Calculated properties

Compound, Symmetry, Case, Method, Remark, E_form [eV]
SnAl3, I4/mmm, "neutral Al-site vacancy (V_Al) (site 2 of 2), 32-atom host supercell, Al-rich regime", PBE+D3(BJ), doubtful: it includes the strain energy of another functional's geometry, 0.19
NbTi3N4, P4/mmm, "neutral N-site vacancy (V_N) (next to 4 Nb and 2 Ti), pure-element reservoirs, 32-atom supercell", r2SCAN, doubtful: it includes the strain energy of another functional's geometry, 1.77
ordered Ga0.5Al0.5N, P3m1, "neutral Al-site vacancy (V_Al), pure-element reservoirs, 36-atom supercell", revPBE+D3, doubtful: it includes the strain energy of another functional's geometry, 9.60
CdCaO2, P4/mmm, "neutral Cd on the Ca site (Cd_Ca), pure-element reservoirs, 32-atom supercell", r2SCAN+D4, doubtful: it includes the strain energy of another functional's geometry, 3.95
Lu2Y2La2O9, P3m1, "neutral Lu on the Y site (Lu_Y) (site 1 of 2), pure-element reservoirs, 45-atom supercell", SevenNet-l3i5 (machine-learned potential), -, -0.17
wurtzite magnesium oxide, -, "neutral interstitial Cu (Cu_i), 36-atom host supercell, O-rich regime", PBEsol, -, 5.07
HfTiN2, P-6m2, "neutral N vacancy, 36-atom cell, from the pure elements", PBE, -, 2.95
Al2Ga4P5Sb, P1, "neutral Sb on the Ga site (Sb_Ga) (site 2 of 4), pure-element reservoirs, 24-atom supercell", PBE, doubtful: it includes the strain energy of another functional's geometry, 3.13
zirconium germanate, I4_1/a, "neutral O-site vacancy (V_O), pure-element reservoirs, 24-atom supercell", PBEsol, doubtful, 4.03
ordered Ge0.5Si0.5O2, P2_1, "neutral O-site vacancy (V_O) (site 1 of 4), pure-element reservoirs, 24-atom supercell", PBEsol, -, 3.14
Mg5ZnO6, Amm2, "neutral Zn vacancy, 48-atom cell, from the pure elements", SevenNet-l3i5 (machine-learned potential), -, 4.90
ScYN2, Pmmn, "neutral N-site vacancy (V_N) (next to 4 Sc and 2 Y), pure-element reservoirs, 32-atom supercell", MACE-MPA-0 (machine-learned potential), -, 2.97
Al3Ru2, I4/mmm, "neutral Al-site vacancy (V_Al) (next to 9 Al and 5 Ru), 25-atom host supercell, Al-rich regime", PBEsol, -, 3.12
Sn3Ge3N8, R3, "neutral N vacancy (next to 3 Sn), 28-atom cell, from the pure elements", PBE, -, 0.52
Al2PtLi, Fm-3m, "neutral Al on the Li site (Al_Li), pure-element reservoirs, 32-atom supercell", PET-MAD-S 1.6 (machine-learned potential), -, 1.68
CoPt2NiAl4, Amm2, "neutral Co vacancy, under +1.5% of biaxial strain in the (001) plane (on the ordered crystal's own axes), 32-atom cell, from the pure elements", PET-OMat-S (machine-learned potential), -, 0.75